ScFePd6 intermetallic (space group Fm-3m) by DFT (r2SCAN) => volume 15 Å³ per atom